Simulation summary

Task: estimate the PBE+D3 result for silicon carbide in No. 187 (remark: doubtful: it includes the strain energy of another functional's geometry).
Answer: energy relative to the Cm structure 420.6 meV/atom